Calculated properties

rev-vdW-DF2 predicts that HP1-SiS2 in P21/c has a theoretical VBM–CBM gap of 2.87 eV.
HSE06 gives thortveitite-type In2Si2O7 (uniaxially strained by -0.8% along [001]) a theoretical VBM–CBM gap of 4.75 eV.